formula; system; functional; remark; stable defect charge at E_F − E_V = 0, with E_V that of a-InGaZnO4 [e]; charge state of lowest formation energy at the conduction band minimum of amorphous InGaZnO4 [e]
an O vacancy with added N near the interface of amorphous SiO2 on amorphous InGaZnO4; 0.8 Å into the amorphous InGaZnO4 from interface 1; HISS; "one site in one model; shallow levels aren't counted; the passivant doesn't stay bonded at the defect; includes a wider rearrangement of the stack; its depth differs with its charge"; 4; -1
Ga vacancy near the a-Al2O3/a-InGaZnO4 heterojunction; at a depth of 0.4 Å in amorphous InGaZnO4 from interface 1; r²SCAN; "one site in one model; shallow levels aren't counted; includes a wider rearrangement of the stack"; 1; -3